non-crystalline SiBOxNy (Si:B = 73:27, O:N = 52:48) was studied in DFT-r2SCAN (remark: a learned potential made the glass), where its DC dielectric constant equals 5.115.
Within DFT-r2SCAN, non-crystalline In₀.₅₈Zn₀.₂₅Si₀.₁₇O₁.₄₆ (remark: a learned potential made the glass) is found to have a DC dielectric constant of 13.330.
amorphous Sb25Si20Ge13Se42 was studied in DFT-r2SCAN (remark: a learned potential made the glass), where its DC dielectric constant equals 14.696.
Within DFT-r2SCAN, non-crystalline Ta₀.₅₆Ti₀.₄₄O₂.₂₈ (remark: a learned potential made the glass) is found to have a DC dielectric constant of 22.828.
Within DFT-r2SCAN, non-crystalline Ti₀.₃₆Hf₀.₃₂Nb₀.₃₂O₂.₁₆ (remark: a learned potential made the glass) is found to have a DC dielectric constant of 22.824.
Within DFT-r2SCAN, non-crystalline Hf₀.₅₃Zr₀.₃₄Ti₀.₁₃O₂ (remark: a learned potential made the glass) is found to have a DC dielectric constant of 21.036.
Within DFT-r2SCAN, amorphous Si75Zr18Al7 oxynitride with 50% N (remark: a learned potential made the glass) is found to have a DC dielectric constant of 9.821.
amorphous Al38La37Si25 oxide was studied in DFT-r2SCAN (remark: a learned potential made the glass), where its DC dielectric constant equals 13.364.
Within DFT-r2SCAN, non-crystalline Si₀.₅₃Al₀.₃₃Mg₀.₁₄O₁.₆₉₅ (remark: a learned potential made the glass) is found to have a DC dielectric constant of 6.292.
amorphous Hf39Y23Ta22Zr16 oxide was studied in DFT-r2SCAN (remark: a learned potential made the glass), where its DC dielectric constant equals 20.350.
non-crystalline Zr₀.₉₅La₀.₀₅O₁.₉₇₅ was studied in DFT-r2SCAN (remark: a learned potential made the glass), where its DC dielectric constant equals 24.826.
Within DFT-r2SCAN, amorphous Si38As29Se33 (remark: a learned potential made the glass) is found to have a DC dielectric constant of 9.233.